Simulation summary

- SrPt$_{4}$Sb$_{6}$ (strontium platinum antimonide) in C2/c: DFT-PBEsol formation energy -0.60 eV/atom
- Nb-W-Mo compound Nb$_{2}$WMo$_{8}$ in C2/m, (0 0 1) surface plane, 13.6 Å slab: DFT-PBEsol surface energy σ 3.44 J/m^2